Calculated properties

At the DD-r2SCAN level, a Ge substitutional on Si adjacent to a missing N atom (Ge_{Si}–v_{N}) in β-Si3N4 (on the N site with 3 Si neighbours at a mean 1.73 Å, net spin 0 μB at charge +1 and 1 μB at charge 0, in a metastable form at charge +1) shows a mass-weighted structural difference ΔQ = (Σ mi ΔR_i²)^½ between charge states +1 and 0 of 2.32 amu^½ Å and a largest shift in atomic position between the relaxed +1 and 0 charge states of 0.27 Å.

At the harmonic transition-state theory on RPBE//rev-vdW-DF2 level, the reaction Ti(CH3CH(CH3)O)3N* + H* → Ti(CH3CH(CH3)O)2N* + CH3CH(CH3)OH* on N/Ti-terminated TiN(100) (remark: the saddle is only one stage's, and another may be higher; DFT didn't follow the whole path) shows a 200 °C forward rate constant per site at unit coverages, log10(k/s⁻¹) of 0.8, a 300 °C forward rate constant per site at unit coverages, log10(k/s⁻¹) of 2.9, a 400 °C forward rate constant per site at unit coverages, log10(k/s⁻¹) of 4.4 and a log10 kb (s⁻¹ per site, unit coverages) at 300 °C of 6.4.

According to r2SCAN+rVV10, a free-standing Hf0.5Zr0.5O2 slab (parent phase: polar orthorhombic Pca21, orientation: (101), cation layers: 8) (polar axis c, Hf and Zr in alternate planes, with 3 H2O taken up on each face and 1 × (H⁺ taken off on the positive face and H⁺ added on the negative face) per 37 Å² cell) (remark: not checked against measurements) has a mean cation Bader charge QB in cation layer 7 from the positively polarised surface of 2.68 e and a mean cation Bader charge QB in cation layer 8 from the positively polarised surface of 2.66 e.

According to scalar-relativistic r2SCAN, an isolated Sc⁰–Cs⁰ atom pair (lowest electronic state found, spin-unrestricted) has a Nα − Nβ at R = 0.25 Å of 2, a Nα − Nβ at R = 0.3 Å of 2, a Nα − Nβ at R = 0.4 Å of 2, a Nα − Nβ at R = 0.45 Å of 2, a Nα − Nβ at R = 0.5 Å of 2 and a Nα − Nβ at R = 0.6 Å of 2.